r²SCAN run on Sn3PbS2Se2, ultrathin sheet (remark: doubtful) finished: electron affinity = 2.81 eV
LAK run on SnGe2O6(001) surface (#15), 7.9 Å thick film finished: electron affinity = 5.80 eV
HSE run on titanium(IV) oxide-II(001) surface, 9.8 Å thick film finished: electron affinity = 4.00 eV [experiment: TiO2 (phase not stated): electron affinity = 4.2 eV (approximate, solar cell photoanode)]
PBEsol+D3(BJ) run on hexagonal GaTe (P63/mmc), sheet, 4 layers finished: electron affinity = 4.03 eV
HSEsol run on SnS2 (I-42d), (110) surface, 9.5 Å film finished: electron affinity = 4.63 eV [experiment: SnS2 (P-3m1): electron affinity = 4.2 eV]
r2SCAN+D3(BJ) run on WSeTe (#160), ultrathin sheet, layer count 4 (remark: doubtful) finished: electron affinity = 3.27 eV
LDA run on ScH2Cl (P6/mmm), (11-20) surface, 7.1 Å film finished: electron affinity = 4.64 eV
GGA-PBEsol run on ordered HgS0.5Te0.5(11-20) surface (#160), 4.4 Å thick film finished: electron affinity = 4.01 eV